Calculated properties

Formula  Symmetry  Case  Theory  Remark  ²⁹Si isotropic hyperfine coupling constant [MHz]  Anisotropic part b of the silicon-29 hyperfine interaction (where A∥ = a + 2b) [MHz]
diamond cubic Si  Fd-3m  N on Si's site next to Zn on Si's site, charge 0, spin 1/2, about Cs symmetry, nucleus: Si with 3 Si at 2.33 to 2.36 Å and 1 Zn at 2.39 Å, 3.87 Å from the atom with the most spin  r2SCAN on HSE06 geometries  rough, as it's sensitive to the k-mesh; the isotropic part lacks core polarization  7.42  -1.39